Calculated properties

DFT (r2SCAN) gives ScTiW2C3 (Cm, #8) (remark: metallic, and in good metals electrons carry most of the heat) a B/G of 1.52, a vl of 6.31 km s⁻¹, a sound velocity vT (shear mode) of 3.73 km s⁻¹, a mean acoustic wave velocity of 4.14 km s⁻¹, a Debye temperature of 538 K and an amorphous limit of the lattice thermal conductivity of 1.5 W m⁻¹ K⁻¹.

DFT (r2SCAN) predicts that NdZn2 (Imma, #74) (remark: metallic, and in good metals electrons carry most of the heat) has a B/G of 2.27, a vl of 3.58 km s⁻¹, a sound velocity vT (shear mode) of 1.88 km s⁻¹, a mean acoustic wave velocity of 2.11 km s⁻¹, a Debye temperature of 227 K and an amorphous limit of the lattice thermal conductivity of 0.53 W m⁻¹ K⁻¹.

r²SCAN+rVV10 gives C4H2CoN2O5S (P21) a B/G of 2.13, a vl of 4.77 km s⁻¹, a sound velocity vT (shear mode) of 2.56 km s⁻¹, a mean acoustic wave velocity of 2.86 km s⁻¹, a Debye temperature of 386 K and an amorphous limit of the lattice thermal conductivity of 1.1 W m⁻¹ K⁻¹.

DFT (r2SCAN) predicts that Li3AlF6 (Pna21) has a B/G of 1.74, a vl of 6.43 km s⁻¹, a sound velocity vT (shear mode) of 3.67 km s⁻¹, a mean acoustic wave velocity of 4.08 km s⁻¹, a Debye temperature of 576 K and an amorphous limit of the lattice thermal conductivity of 1.7 W m⁻¹ K⁻¹.